Calculated properties

| crystal | case | method | remark | result |
|---|---|---|---|---|
| the gas-phase ligand exchange Al(CH3)2Cl + SiH(CH3)3 → AlH(CH3)2 + SiCl(CH3)3 | - | r2SCAN-D4//ωB97X-D3(BJ) | not checked against measurements; the saddle lies below the separated products | activation enthalpy at 298 K (from separated reactants, singlet path) 57.4 kJ/mol |
| reaction WO2Cl2 + CH3C(O)OH → WO2(CH3C(O)O)Cl + HCl in the gas phase | - | r2SCAN-D4//ωB97X-D3(BJ) | the same calculation in ωB97M-V missed its lab check on activation energies; a lower saddle may exist | activation enthalpy at 298 K (from separated reactants, singlet path) 17.9 kJ/mol |
| gas-phase protolysis WH2Cp2 + H2O2 → WH(OOH)Cp2 + H2 | - | PBE0-D3(BJ)//ωB97X-D3(BJ) | the same calculation in ωB97M-V missed its lab check on activation energies | activation enthalpy at 298 K (from separated reactants, singlet path) 195.6 kJ/mol |
| gas-phase protolytic ligand exchange between Ga(CH3)3 and (CH3)2NNH2 forming Ga(CH3N(CH3)NH)(CH3)2 and CH4 | - | CCSD(T)//ωB97X-D3(BJ) | the same calculation in ωB97M-V missed its lab check on activation energies; its basis overbinds saddles with such heavy atoms, so the barrier is probably too low | activation enthalpy at 298 K (from separated reactants, singlet path) 53.3 kJ/mol |
| Rh(C2H4)2Cp + HBr → Rh(C2H4)2Br + CpH (gas phase) | - | PW6B95-D3(BJ)//ωB97X-D3(BJ) | the same calculation in ωB97M-V missed its lab check on activation energies | activation enthalpy at 298 K (from separated reactants, singlet path) 72.8 kJ/mol |
| gas-phase addition Mo((CH3)3CN)2Cl2 + BCl3 → Mo(BCl2NC(CH3)3)((CH3)3CN)Cl3 | - | PBE0-D3(BJ)//ωB97X-D3(BJ) | not checked against measurements | activation enthalpy at 298 K (from separated reactants, singlet path) 8.4 kJ/mol |
| gas-phase protolytic ligand exchange between ZrF4 and CH3CH(CH3)OH forming Zr(CH3CH(CH3)O)F3 and HF | - | PW6B95-D3(BJ)//ωB97X-D3(BJ) | the same calculation in ωB97M-V missed its lab check on activation energies; the saddle lies below the separated products | activation enthalpy at 298 K (from separated reactants, singlet path) -7.3 kJ/mol |
| the gas-phase ligand exchange TaF5 + GeH4 → TaHF4 + GeH3F | - | r2SCAN-D4//ωB97X-D3(BJ) | not checked against measurements; the saddle lies below the separated products | activation enthalpy at 298 K (from separated reactants, singlet path) 94.8 kJ/mol |
| gas-phase ligand exchange between SnCl4 and GeH4 to form SnHCl3 and GeH3Cl | - | PW6B95-D3(BJ)//ωB97X-D3(BJ) | not checked against measurements | activation enthalpy at 298 K (from separated reactants, singlet path) 135.5 kJ/mol |
| gas-phase oxidative addition IrCp + NH3 → IrH(NH2)Cp | - | PW6B95-D3(BJ)//ωB97X-D3(BJ) | the same calculation in ωB97M-V missed its lab check on activation energies; strong spin-orbit coupling is left out | activation enthalpy at 298 K (from separated reactants, singlet path) -77.8 kJ/mol |
| the gas-phase ligand exchange Sn(C2H5)(CH3)3 + Zn(C2H5)2 → Sn(C2H5)2(CH3)2 + Zn(C2H5)(CH3) | - | PW6B95-D3(BJ)//ωB97X-D3(BJ) | not checked against measurements | activation enthalpy at 298 K (from separated reactants, singlet path) 121.4 kJ/mol |
| gas-phase ligand exchange between W(CH3)6 and BH3 to form WH(CH3)5 and BH2CH3 | - | PW6B95-D3(BJ)//ωB97X-D3(BJ) (ωB97X-V for some structures) | not checked against measurements | activation enthalpy at 298 K (from separated reactants, singlet path) -11.4 kJ/mol |
| the gas-phase protolysis ZrF4 + HN(CH3)2 → Zr(N(CH3)2)F3 + HF | - | r2SCAN-D4//ωB97X-D3(BJ) | the same calculation in ωB97M-V missed its lab check on activation energies; the saddle lies below the separated products | activation enthalpy at 298 K (from separated reactants, singlet path) 74.0 kJ/mol |
| the gas-phase ligand exchange InCl3 + GeH4 → InHCl2 + GeH3Cl | - | CCSD(T)//ωB97X-D3(BJ) | not checked against measurements; its basis overbinds saddles with such heavy atoms, so the barrier is probably too low | activation enthalpy at 298 K (from separated reactants, singlet path) 83.9 kJ/mol |
| the gas-phase oxidative addition W(CO)5 + H2S → WH(SH)(CO)5 | - | r2SCAN-D4//ωB97X-D3(BJ) | the same calculation in ωB97M-V missed its lab check on activation energies | activation enthalpy at 298 K (from separated reactants, singlet path) -23.9 kJ/mol |
| gas-phase protolysis Ru(MeCp)2 + N2H4 → Ru(NH2NH)(MeCp) + MeCpH | MeCpH: 1-methylcyclopentadiene | PBE0-D3(BJ)//ωB97X-D3(BJ) | the same calculation in ωB97M-V missed its lab check on activation energies; the saddle lies below the separated products; part of the path wasn't followed, so the barrier may be higher | activation enthalpy at 298 K (from separated reactants, singlet path) 179.6 kJ/mol |
| gas-phase ligand exchange between ScBr3 and SiCl4 to form ScBr2Cl and SiBrCl3 | - | ωB97M-V//ωB97X-D3(BJ) | not checked against measurements | activation enthalpy at 298 K (from separated reactants, singlet path) 43.2 kJ/mol |
| the gas-phase protolysis WOF4 + PH3 → WO(PH2)F3 + HF | - | PW6B95-D3(BJ)//ωB97X-D3(BJ) | the same calculation in ωB97M-V missed its lab check on activation energies | activation enthalpy at 298 K (from separated reactants, singlet path) 111.9 kJ/mol |
| silyl-transfer reaction RuCl4 + SiH2Cl2 → Ru(SiHCl2)Cl3 + HCl in the gas phase | - | PBE0-D3(BJ)//ωB97X-D3(BJ) | not checked against measurements; a ground state's spin is unsure; part of the path wasn't followed, so the barrier may be higher | activation enthalpy at 298 K (from separated reactants, singlet path) 69.3 kJ/mol |
| MoCl2F4 + HCl → MoCl3F3 + HF (gas-phase protonolysis) | - | r2SCAN-D4//ωB97X-D3(BJ) | the same calculation in ωB97M-V missed its lab check on activation energies | activation enthalpy at 298 K (from separated reactants, singlet path) 73.8 kJ/mol |
| gas-phase ligand exchange between ReF6 and SiH2Cl2 to form ReHF5 and SiHCl2F | - | PBE0-D3(BJ)//ωB97X-D3(BJ) | not checked against measurements; strong spin-orbit coupling is left out | activation enthalpy at 298 K (from separated reactants, doublet path) 74.4 kJ/mol |
| gas-phase ligand exchange between RuOF4 and SiH(CH3)3 to form RuH(O)F3 and SiF(CH3)3 | - | r2SCAN-D4//ωB97X-D3(BJ) | not checked against measurements; a lower saddle may exist | activation enthalpy at 298 K (from separated reactants, singlet path) 9.4 kJ/mol |
| gas-phase ligand exchange MoH2(EtCp)2 + Zn(C2H5)2 → MoH(C2H5)(EtCp)2 + ZnH(C2H5) | - | ωB97M-V//ωB97X-D3(BJ) | not checked against measurements | activation enthalpy at 298 K (from separated reactants, singlet path) 186.8 kJ/mol |
| HfH(CH3O)3 + H2 → HfH2(CH3O)2 + CH3OH (gas-phase protonolysis) | - | PBE0-D3(BJ)//ωB97X-D3(BJ) | the same calculation in ωB97M-V missed its lab check on activation energies; the saddle lies below the separated products | activation enthalpy at 298 K (from separated reactants, singlet path) 122.8 kJ/mol |
| formation of SnCl3 and GeH3Cl from SnCl4 and GeH3 via gas-phase abstraction | - | PW6B95-D3(BJ)//ωB97X-D3(BJ) | the same calculation in ωB97M-V missed its lab check on activation energies | activation enthalpy at 298 K (from separated reactants, doublet path) -6.5 kJ/mol |
| gas-phase oxygen transfer WCp2 + N2O → WOCp2 + N2 | - | ωB97M-V//ωB97X-D3(BJ) | this method missed its lab check on activation energies; strong spin-orbit coupling is left out; a far lower saddle may exist | activation enthalpy at 298 K (from separated reactants, triplet path) 53.4 kJ/mol |
| the gas-phase abstraction Si(CH3)4 + H → Si(CH2)(CH3)3 + H2 | - | CCSD(T)//ωB97X-D3(BJ) | the same calculation in ωB97M-V missed its lab check on activation energies | activation enthalpy at 298 K (from separated reactants, doublet path) 37.0 kJ/mol |
| the gas-phase protolysis RuCl4 + HCOOH → Ru(HCOO)Cl3 + HCl | - | CCSD(T)//ωB97X-D3(BJ) | the same calculation in ωB97M-V missed its lab check on activation energies; a ground state's spin is unsure; its basis overbinds saddles with such heavy atoms, so the barrier is probably too low | activation enthalpy at 298 K (from separated reactants, triplet path) 14.7 kJ/mol |
| the gas-phase protolysis ReCl5 + N2H4 → Re(NH2NH)Cl4 + HCl | - | PW6B95-D3(BJ)//ωB97X-D3(BJ) | the same calculation in ωB97M-V missed its lab check on activation energies; strong spin-orbit coupling is left out | activation enthalpy at 298 K (from separated reactants, triplet path) -43.2 kJ/mol |
| the gas-phase ligand exchange Cu(dmap)2 + Zn(C2H5)2 → Cu(C2H5)(dmap) + Zn(C2H5)(dmap) | dmap: 1-dimethylamino-2-propoxide | PBE0-D3(BJ)//ωB97X-D3(BJ) | not checked against measurements; the saddle lies below the separated products | activation enthalpy at 298 K (from separated reactants, doublet path) -19.0 kJ/mol |
| Mo(CH3O)Cl4 + CH3OH → Mo(CH3O)2Cl3 + HCl (gas-phase protonolysis) | - | PBE0-D3(BJ)//ωB97X-D3(BJ) | the same calculation in ωB97M-V missed its lab check on activation energies | activation enthalpy at 298 K (from separated reactants, doublet path) -16.9 kJ/mol |
| WO2Cl2 + HBr → WO(OH)BrCl2 (addition, gas phase) | - | PW6B95-D3(BJ)//ωB97X-D3(BJ) | not checked against measurements; part of the path wasn't followed, so the barrier may be higher | activation enthalpy at 298 K (from separated reactants, singlet path) 32.6 kJ/mol |